DFT results

HfZrO₄ [Pc], magnesium-strontium pair (Mg_Hf–Sr_Hf), polar orthorhombic phase, Hf and Zr in alternate (001) planes, charge 0, atom: Sr with 8 O at 2.37 to 3.01 Å, part of the defect / HSE06 ΔSCF on r²SCAN geometries (remark: such values missed their lab check, which had only other elements) / ΔE_B(Sr 3d) relative to Sr_Hf (q = -2) 1.96 eV
antiferrodistortive SrTiO₃, iridium atom occupying a titanium lattice site, charge -1, atom: Sr with 12 O at 2.67 to 2.86 Å and 1 Ir at 3.38 Å, 3.4 Å from the defect / PBEsol ΔSCF on r²SCAN geometries (remark: such values missed their lab check, which had only other elements) / Sr 3d core-level binding energy shift from the defect-free crystal 0.15 eV